Computed values

## free pair of neutral cadmium atoms, for the lowest-energy unrestricted determinant found
scalar-relativistic PBE0 results
remark: unlike r2SCAN's
number of spin-up minus spin-down electrons with the atoms 0.6 Å apart: 2

## pair of neutral Mg and Tl atoms in vacuum, for the lowest-energy unrestricted determinant found
scalar-relativistic r²SCAN results
number of spin-up minus spin-down electrons with the atoms 1.2 Å apart: 3
number of spin-up minus spin-down electrons with the atoms 1.3 Å apart: 3
number of spin-up minus spin-down electrons with the atoms 1.4 Å apart: 3
number of spin-up minus spin-down electrons with the atoms 1.5 Å apart: 3
number of spin-up minus spin-down electrons with the atoms 1.6 Å apart: 3
number of spin-up minus spin-down electrons with the atoms 1.8 Å apart: 3

## pair of neutral Mo and Pd atoms in vacuum, for the lowest-energy unrestricted determinant found
scalar-relativistic MP2 results
remark: unlike r2SCAN's
number of spin-up minus spin-down electrons with the atoms 0.5 Å apart: 4
number of spin-up minus spin-down electrons with the atoms 0.6 Å apart: 6
number of spin-up minus spin-down electrons with the atoms 1.6 Å apart: 2

## an isolated pair of neutral Ta atoms, lowest electronic state found, spin-unrestricted
scalar-relativistic LDA results
remark: unlike r2SCAN's
number of spin-up minus spin-down electrons with the atoms 1.8 Å apart: 2
number of spin-up minus spin-down electrons with the atoms 2 Å apart: 2

## pair of neutral P and Ru atoms in vacuum, for the lowest-energy unrestricted determinant found
scalar-relativistic CCSD(T) results
remark: unlike r2SCAN's
number of spin-up minus spin-down electrons with the atoms 0.7 Å apart: 1
number of spin-up minus spin-down electrons with the atoms 2 Å apart: 1

## pair of neutral As and Sb atoms in vacuum, for the lowest-energy unrestricted determinant found
scalar-relativistic LDA results
remark: unlike r2SCAN's
number of spin-up minus spin-down electrons with the atoms 0.4 Å apart: 0.00
number of spin-up minus spin-down electrons with the atoms 0.5 Å apart: 2

## pair of neutral In and Hg atoms in vacuum, for the lowest-energy unrestricted determinant found
scalar-relativistic r²SCAN results
number of spin-up minus spin-down electrons with the atoms 1.6 Å apart: 1
number of spin-up minus spin-down electrons with the atoms 1.8 Å apart: 1
number of spin-up minus spin-down electrons with the atoms 2 Å apart: 1
number of spin-up minus spin-down electrons with the atoms 2.2 Å apart: 1
number of spin-up minus spin-down electrons with the atoms 2.4 Å apart: 1
number of spin-up minus spin-down electrons with the atoms 2.6 Å apart: 1

## pair of neutral Na and Kr atoms in vacuum, for the lowest-energy unrestricted determinant found
scalar-relativistic ωB97M-V results
remark: unlike r2SCAN's
number of spin-up minus spin-down electrons with the atoms 0.3 Å apart: 1

## pair of neutral Ru and Ba atoms in vacuum, for the lowest-energy unrestricted determinant found
scalar-relativistic PBE0 results
remark: unlike r2SCAN's
number of spin-up minus spin-down electrons with the atoms 0.7 Å apart: 2

## an isolated pair of neutral Cu and Y atoms, lowest electronic state found, spin-unrestricted
scalar-relativistic r²SCAN results
number of spin-up minus spin-down electrons with the atoms 2 Å apart: 2

## pair of neutral Cr and Ir atoms in vacuum, for the lowest-energy unrestricted determinant found
scalar-relativistic Hartree-Fock results
remark: unlike r2SCAN's
number of spin-up minus spin-down electrons with the atoms 0.5 Å apart: 5

## pair of neutral Se and Hg atoms in vacuum, for the lowest-energy unrestricted determinant found
scalar-relativistic r²SCAN results
number of spin-up minus spin-down electrons with the atoms 1.8 Å apart: 0.00
number of spin-up minus spin-down electrons with the atoms 2 Å apart: 0.00
number of spin-up minus spin-down electrons with the atoms 2.2 Å apart: 0.00
number of spin-up minus spin-down electrons with the atoms 2.4 Å apart: 2